When Na<sub>2</sub>SbOF<sub>5</sub> [Pca2<sub>1</sub>] is calculated with r2SCAN+rVV10, the volume is 13.6 Å³/atom.
When Nb<sub>3</sub>Se<sub>8</sub>Br<sub>4</sub> [P-1] is calculated with r2SCAN+rVV10, the energy of formation is -0.79 eV/atom.
When Sr2LaAlO5 [P21/c] is calculated with r2SCAN+U ΔSCF, the Stokes shift of Ce³⁺ is 0.33 eV.
When ordered Ge<sub>0.5</sub>Si<sub>0.5</sub>O<sub>2</sub> [C2/c] is calculated with HSE06 hybrid DFT, the energy of formation is -2.27 eV/atom.
We ran HSE06 hybrid DFT on Na<sub>3</sub>La(O<sub>2</sub>)<sub>3</sub> [P2<sub>1</sub>3] and found that its calculated band gap is 5.12 eV.
When Tl2Pd3S4 [Fmmm] is calculated with r2SCAN meta-GGA, the net moment is 0.00 μB/atom.
We ran an optimally tuned hybrid with spin-orbit coupling on Li2CdSiTe2S2 [C2] and found that its calculated band gap is 3.22 eV.
We ran r2SCAN+rVV10 on Sc<sub>4</sub>Zr<sub>9</sub>S<sub>24</sub> [P-31m] and found that its energy of formation is -1.88 eV/atom.
When Ir4ZnAl3 [Pmmm] is calculated with r2SCAN meta-GGA, the energy of formation is -0.88 eV/atom.
When the Ca<sub>2</sub>NiCuAs<sub>2</sub>(10-12) surface [P-6m2] is calculated with r2SCAN meta-GGA (remark: on the NiAs side of (10−12), next to Ca and Ni), the energy of CH4's fragments side by side in r2SCAN is -0.11 eV.
We ran r2SCAN meta-GGA on Sc<sub>2</sub>SiTe [R-3m] and found that its density is 4.40 g/cm³, its energy above competing phases is 45 meV/atom, its cohesive energy is 4.82 eV/atom and its states at Fermi level is 0.15 per eV per atom.
When MoAs (molybdenum monoarsenide) [P-6m2] is calculated with r2SCAN meta-GGA, the volume is 16.1 Å³/atom.